Simulation summary

| Crystal | Symmetry | Case | Functional | Remark | Result |
|---|---|---|---|---|---|
| non-crystalline In–Ga–Zn oxide with [In]:[Ga]:[Zn] = 3:2:1 | - | O atom (bonded to 2 In and 1 Ga; 3.33 Å from the defect) at interstitial H (charge -1; as H on metal; nearest metals In at 1.8 Å, Ga at 2.4 Å, Ga at 2.9 Å, In at 2.9 Å and Zn at 3.0 Å) | r2SCAN meta-GGA | such values missed their lab check; a learned potential made the glass; usually not the lowest form at this charge | ¹⁷O quadrupole coupling constant (C_Q) -3.97 MHz; quadrupolar asymmetry parameter ηQ 0.82 |
| O vacancy near the SiO2/Si(001) interface (model 3) | - | 0.1 Å into the amorphous SiO2 from interface 1, total charge 0, reaction: Si-Si + H2O → Si-OH + H-Si | r²SCAN + harmonic transition-state theory | one path at one site in one model; only H's modes are counted; no tunnelling; not checked against measurements | hydrogen-to-deuterium isotope effect on the forward reaction rate at 125 °C 3.9; hydrogen-to-deuterium isotope effect on the forward reaction rate at 400 °C 2.4; KIE (kH/kD) of the reverse reaction at 125 °C 1.8; KIE (kH/kD) of the reverse reaction at 400 °C 1.6 |
| a-SiO2 (4.1 OH/nm²) | - | band of the umbrella of CH3 bonded to C (mixed with the wag of CH2 bonded to C and O; 2 modes per cell) at the reacting site after the step O-H* + SiMe3(OEt) → O-SiMe2(OEt)* + CH4, lateral cell size 1.5 nm² | DFT (PBEsol) | not checked against measurements; one small patch, and a learned potential made the glass; the product may have lower forms; rough, from few k-points | IR band intensity per simulation cell (sum over both field directions parallel to the surface) 26 km/mol |
| single zirconium atom substituted into the ruthenium lattice 2.3 Å beneath the (10-11) face | - | - | RPBE on rescaled rev-vdW-DF2 geometries | the same calculation in rev-vdW-DF2 missed its lab check on pure metals | reaction energy ΔE for host + Zr(s) → Zr-substituted host + Ru(s) -0.62 eV; E_seg (vs. equivalent site 4.4 Å deep, negative when this site is preferred) -0.22 eV |
| zinc-blende ZnS | F-43m | Sb_Zn center | HSE06 hybrid DFT | a charge may not be stable; the host's gap may be too narrow | E(3+/2+) - E_VBM 0.22 eV; E_CBM - E(3+/2+) 3.16 eV |
| ordered Hf0.5Zr0.5O2 | Cmmm | Mn_i center, chemical potentials referenced to the elemental phases | HSE06 hybrid DFT | a lower state may be missing; an unsure finite-size correction; a hybrid suits this metal reservoir poorly; not checked against measurements | formation energy at the VBM for charge state +5 -9.69 eV |
| β-Si3N4(0001) with 6.0 × 10¹⁴ NH2/cm² and 6.0 × 10¹⁴ NH/cm² | - | etch step (*N)2(*NH)GeF + HF(g) + H2O(g) → (*N)2GeF2···*NH2 + H2O(g) (HF adding across the Ge-N back bond (to *NH), with H2O as the proton's relay; Ge in place of the reacting Si atom), periodic slab with a lateral area of 1.50 nm² | r²SCAN+rVV10 | a proton is already shared or passed in the adsorbed state | zero-point energy correction to the barrier relative to the adsorbed reactant -0.14 eV; ZPE contribution to E_coads of both molecules before reaction 0.22 eV |
| wurtzite Al0.67Sc0.33N(0001) capacitor with short-circuited Mo(110) electrodes | - | 8 cation planes thick, ordered alloy with zigzag chains of the rarer cation, bcc Mo strained to fit the film, abrupt single-domain model, with 1 N removed and 1 O added for each outermost cation at its top interface, polarized away from the top interface | r²SCAN+rVV10 | not checked against measurements | out-of-plane polarization Pz of the film's central structure, evaluated at zero field with the nonpolar layered hexagonal phase as the reference 109.9 μC/cm²; electric flux density at the center of the film 111.3 μC/cm²; relative change in out-of-plane lattice spacing from bulk to film center at the same in-plane lattice 0.3 %; avg. out-of-plane polar cation–anion offset (bulk) 0.50 Å |
| TS for the homogeneous vapor-phase exchange of ligands that converts WHBr4 and BH3 into WH2Br3 and BH2Br | - | doublet surface, 2-step mechanism, step 2 | ωB97X-V | - | B–Br separation for the bond created by the reaction 2.01 Å; Mayer bond order for the boron–bromine bond established in the course of the reaction 0.96 |
| amorphous ternary oxide containing indium and zinc in a mole ratio of 1 to 2 | - | O atom (bonded to 4 Zn; 3.31 Å from the defect) at an O vacancy (charge 0; the missing O was bonded to 5 Zn; nearest metals Zn at 1.7 Å, Zn at 1.8 Å, Zn at 2.0 Å, Zn at 2.1 Å and Zn at 2.5 Å) | r2SCAN meta-GGA | not checked against measurements; a learned potential made the glass; it may ionize in a larger cell; with the core hole its sign may differ | initial-state oxygen 1s core-electron binding energy minus its mean value in the film without defects -0.26 eV; initial-state O 1s core-level binding energy shift relative to the same atom in the defect-free structure -0.10 eV |
| InGaZnO4 (amorphous, low density, 4.75 g/cm³) | - | O atom (bonded to 2 In and 1 Zn; 3.96 Å from the defect) at an O vacancy holding one H (charge -1; as H on metal; the missing O was bonded to 2 In, 1 Ga and 1 Zn; nearest metals In at 1.7 Å, Ga at 2.0 Å, In at 2.4 Å, Zn at 2.7 Å and Zn at 3.4 Å) | LAK on r²SCAN geometries | such values missed their lab check; a learned potential made the glass; it may ionize in a larger cell; metals trap two of the electrons, and in HSE06 such forms are almost never as stable as charge +1 | ¹⁷O quadrupole coupling constant (C_Q) 4.34 MHz |
| NH3* → NH2* + H* on ethylbenzene-precovered Mo(321) (1.2 molecules/nm²) | - | 1.67 nm² cell, PhEt: ethylbenzene | r²SCAN+rVV10//rev-vdW-DF2 | not checked against measurements | ΔE of reaction with adsorbates at infinite separation -1.64 eV |
| reaction SiCH3* + H* → CH4* + Si* on Si-terminated HfSi(210) (axes b < c < a) | - | - | harmonic transition-state theory on rev-vdW-DF2 | this method missed its lab check on barriers; a lower path, on which other bonds change too, may exist | log10 of the forward rate constant in site⁻¹ s⁻¹ at 200 °C and unit coverages -7.7; log10 of the forward rate constant in site⁻¹ s⁻¹ at 300 °C and unit coverages -4.1; log10 of the forward rate constant in site⁻¹ s⁻¹ at 400 °C and unit coverages -1.5; 300 °C reverse rate constant per site at unit coverages, log10(k/s⁻¹) -6.9 |
| vitreous As2Se3 | - | reaction As-Se + H2 → As-H + H-Se of one molecule with one As-Se bond, single reaction site picked for a low TS: breaking bond 2.44 Å, first shell of attacked As 3 Se, first shell of leaving Se 2 As, angle at leaving atom 84° | transition-state theory on r²SCAN+rVV10 | not checked against measurements; a learned potential made the glass; other bonds change too; may be several orders of magnitude too high; no tunnelling or back reaction | log10 of the rate constant in s⁻¹ from the pre-reaction complex at 25 °C -2.3; log₁₀ of the pseudo-first-order rate constant per bond in s⁻¹, in equilibrium with gas at 1 bar and 25 °C -12.5 |
| the reaction N(CH3)2* → CH3NCH2* + H* on Al-terminated θ-CuAl2(001) precovered with 13.7 O per nm² | - | 1.46 nm² cell | harmonic transition-state theory on RPBE//rev-vdW-DF2 | the surface itself rearranges; the layer rearranges into a lower form than its reference; the layer has a lower arrangement that the search missed; the barrier may be too high, as the path starts above the reactants' lowest state; counts from the reactant's rearranged layer; the top may be too high, as its layer is in a higher form than the reactant's; may include a further rebuilding of the surface | log10 of the forward rate coefficient in s⁻¹ at 200 °C -9.3; log10 of the forward rate coefficient in s⁻¹ at 300 °C -5.3; log10 of the forward rate coefficient in s⁻¹ at 400 °C -2.5 |
| (100) surface of Si0.5Ge0.5, reconstructed p(2×2) with buckled dimers and initially bare, after adsorbing 8.2 H per square nanometre | - | removal of one surface atom as GeH2(g), lateral cell area of 1.23 nm² | HSE06//r²SCAN+rVV10 | not checked against measurements; a rebuilt layer, which a real surface needn't reach; an upper bound; one random arrangement of the alloy | removal energy at the easiest site found, with any ligands taken from the surface 3.87 eV |
| the aqueous cleavage of the Si-Si bond of SiH2(SiH3)-SiH3 (a cluster model of silicon) by F⁻ | - | 6 further explicit waters, etchant at 1 mol/L, associative path | r²SCAN-D4/SMD//B3LYP-D4 | this method missed its lab check; the change with temperature is unreliable | base-10 logarithm of the per-bond Eyring rate in s⁻¹ at 80 °C and an etchant concentration of 1 mol L⁻¹ -4.7 |
| HF attack with H3O⁺ on the Ge-Ge bond of Ge(GeH3)3-GeH3 in aqueous solution (germanium cluster model) | - | 3 extra waters included explicitly, relative to the preassociated etchant at 1 M, direct path without adduct, other than the lowest found | ωB97M-V/SMD//B3LYP-D4 | this method missed its lab check; ωB97M-V's barriers for Ge and SiGe are far above those from measured etch rates | Gibbs free energy of activation ΔG‡ at 25 °C for the greatest climb from the reactants or any previously reached minimum 180.0 kJ/mol |
| Ta | P42/mnm | Rh_i diffusion | optB86b-vdW on r²SCAN geometries | not checked against measurements | formation energy of the highest transition state for Rh migration, referenced to bulk Rh 2.97 eV |
| regular Si–O bond near the SiO2/4H-SiC interface on the polar faces, model 4 | - | 1.4 Å into the amorphous SiO2 from interface 1, the Si face, (0001), of 4H-SiC against SiO2, total charge 0, reaction: Si-O + H2 → Si-H + H-O | HSE06 + transition-state theory with a kT/h prefactor | one path at one site in one model; not checked against measurements | base-10 logarithm of the zero-point-corrected forward rate in s⁻¹ at 125 °C -17.6; base-10 logarithm of the zero-point-corrected forward rate in s⁻¹ at 400 °C -4.9; log10 k_−1 (k_−1 in s⁻¹, reverse step, ZPE-corrected) at 125 °C 2.7; log10 k_−1 (k_−1 in s⁻¹, reverse step, ZPE-corrected) at 400 °C 7.1 |
| gaseous GeMe3(SiCl3) | - | name: trimethyl(trichlorosilyl)germane | G0W0@ωB97X-D3(BJ)//ωB97X-D3(BJ) | - | binding energy of the occupied level numbered 1 from the HOMO, degenerate sets counted once 9.9 eV; binding energy of the occupied level numbered 2 from the HOMO, degenerate sets counted once 11.0 eV; binding energy of the occupied level numbered 3 from the HOMO, degenerate sets counted once 11.6 eV; binding energy of the occupied level numbered 4 from the HOMO, degenerate sets counted once 12.0 eV; binding energy of the occupied level numbered 5 from the HOMO, degenerate sets counted once 12.6 eV; binding energy of the occupied level numbered 6 from the HOMO, degenerate sets counted once 13.3 eV |
| bare α-Al2O3(0001) | - | Cl atom (bonded to Nb; Cl-Nb 2.37 Å) of intact adsorbed NbCl5, coverage 0.73 per nm² | r²SCAN ΔSCF on r²SCAN+rVV10 geometries | not checked against measurements; at best metastable, as a reacted form is lower; less sure, as electrons probably drifted into a level that the hole pulls down | Cl 2p3/2 chemical shift referenced to gas-phase NbCl5, mean of 5 Cl bonded to Nb -2.48 eV; CLS_FS of Cl 2p3/2 with respect to Cl bonded to Nb in gaseous NbCl5, a mean over 5 such atoms -1.20 eV |
| 2×1-reconstructed Ge(001), otherwise H-terminated | - | reaction AsH3(g) → AsH2* + H* (dissociative adsorption; AsH2 goes to the Ge atom and H to the Sn atom) at the two atoms of one dimer (bare Ge and bare Sn), 2.56 nm² slab cell | r²SCAN+rVV10 | this method missed its lab check on barriers; a lower path may exist | energy barrier measured from the adsorbed state 0.79 eV; energy of the transition state above the separated reactants -0.01 eV; reverse barrier 1.54 eV |
| Zn2SnO4 (P4122) doped to 3.1×10²¹ cm⁻³ with Sb on the Sn sublattice (25% of sites) | - | periodic charge-neutral doping, pristine r2SCAN lattice constants, SOC not included | TASK on r²SCAN geometries | the same calculation in HSE06 missed its lab check | theoretical change in the gap between the host-like VBM and CBM on doping -0.349 eV |